Simulation summary

formula  space group  system  method  remark  defect formation enthalpy ΔHf [eV]
rubidium calcium trichloride  R3c, No. 161  neutral missing calcium atom (VCa), pure-element reservoirs, 40-atom supercell  HSE06  doubtful: it includes the strain energy of another functional's geometry  11.3
ScCo4Zn  F-43m, No. 216  neutral antisite cobalt on the scandium sublattice (CoSc), pure-element reservoirs, 24-atom supercell  PET-OMat-S (machine-learned potential)  -  2.3
Hf3VS2Se6  Cm, No. 8  neutral missing hafnium atom (Va_Hf) (next to 1 S and 5 Se), pure-element reservoirs, 36-atom supercell  rVV10  -  6.2
Ba3CaFe2O9  P-3m1, No. 164  neutral missing iron atom (VFe), pure-element reservoirs, 30-atom supercell  r²SCAN-L  doubtful: it includes the strain energy of another functional's geometry  9.5
UCo2Si2  Fmmm  neutral U vacancy, 30-atom cell, from the pure elements  LDA  -  3.1
GaB3N2P2  Cm, No. 8  neutral missing phosphorus atom (VP) (next to 2 B), pure-element reservoirs, 32-atom supercell  MS-B86bl  doubtful: it includes the strain energy of another functional's geometry  1.4
GeSiC3  Cm, No. 8  neutral missing carbon atom (VC) (site 3 of 6), pure-element reservoirs, 30-atom supercell  OFR2  doubtful: it includes the strain energy of another functional's geometry  -1.5
Zn2GeSiN4  I-42m  neutral Si-on-Ge antisite, 40-atom cell, from the pure elements  PBEsol  -  -2.1
Sr6SeTe5  C2/m  neutral Sr vacancy (site 1 of 2), 36-atom cell, from the pure elements  PBEsol  -  5.9
TlCdF2Cl  P4mm, No. 99  neutral missing cadmium atom (VCd), pure-element reservoirs, 30-atom supercell  PET-OMat-S (machine-learned potential)  doubtful: it includes the strain energy of another functional's geometry  3.4
Ag2CuAl2  Imm2, No. 44  neutral antisite copper on the silver sublattice (CuAg) (next to 6 Ag, 2 Al and 4 Cu), pure-element reservoirs, 35-atom supercell  r2SCAN  -  0.2
dibismuth triselenide  P-1, No. 2  neutral copper interstitial defect (Cu_i), supercell size: 30 atoms, chemical potential limit: Bi-rich  LDA  doubtful: it includes the strain energy of another functional's geometry  0.6